According to rev-vdW-DF2, the band of the antisymmetric deformation of CH3 bonded to N (2 modes per cell) at the reacting site after the step (O)2Hf(NEtMe)2* + H2O → (O)2Hf(NEtMe)(OH)* + HNEtMe (earlier: Hf(NEtMe)4 binds at O-H and loses NEtMe as HNEtMe, then the grafted group loses NEtMe as HNEtMe to another O-H) on amorphous SiO$_2$ surface model (OH coverage = 4.1 nm⁻²) (1.5 nm² per periodic cell) (remark: not checked against measurements; one small patch, and a learned potential made the glass; the product may have lower forms) has an I$_{IR}$ per cell (E ⊥ surface) of 5.0 km/mol.